First-principles data

Formula; System; Theory; Remark; ΔE_seg (bulk Ru substitutional reference, negative = exothermic segregation) [eV]
nickel impurity at the (10-13)[1-210] symmetric tilt boundary in hexagonal close-packed ruthenium; substituted for Ru where the boundary is most open, one solute atom per 0.67 nm² of grain boundary; r²SCAN; this method missed its lab check; -0.04